Simulation summary

Calculations on wurtzite CdSe (P63mc, hexagonal) (+1.2% [1-100] uniaxial strain) with HSE06 yield an electron effective mass m* of 0.11 m₀. In experiments on unstrained CdSe (wurtzite, P63mc), the electron mass is 0.13 m_e (300 K).

Calculations on scheelite NbLuO4 (I41/a, tetragonal) (+2.4% (001) biaxial strain, out-of-plane dimension fixed) with HSE06 yield an electron effective mass m* of 2.09 m₀.